At the hybrid DFT (HSE06) level, boron substituting for silicon next to phosphorus substituting for silicon in beta-silicon nitride (space group P6₃/m) (charge +1, spin 1/2, about C1 symmetry, nucleus: N with 3 Si at 1.74 to 1.75 Å, 2.77 Å from the atom with the most spin) shows an isotropic hyperfine parameter A_iso of ¹⁴N of 7.89 MHz, a ¹⁴N anisotropic hyperfine constant b (A∥ = a + 2b) of 5.84 MHz, a ¹⁴N nuclear quadrupole coupling constant of -1.38 MHz, an asymmetry parameter of the electric-field-gradient (EFG) tensor of 0.09, a net spin within the atom's Voronoi cell of 0.102 electrons and a l = 0 projected spin population in the atom's PAW sphere of 0.004 electrons.